HSE06 hybrid DFT gives substitutional N on the O site in BiYO4 (P2/c) (4g site at (0.25, 0.45, 0.98)) (remark: further charges may be stable) a transition level above valence band (+3/+2) of 1.35 eV, a transition level below conduction band (+3/+2) of 0.81 eV, a transition level above valence band (+2/+1) of 1.36 eV, a transition level below conduction band (+2/+1) of 0.80 eV, a transition level above valence band (+1/0) of 1.86 eV and a transition level below conduction band (+1/0) of 0.30 eV.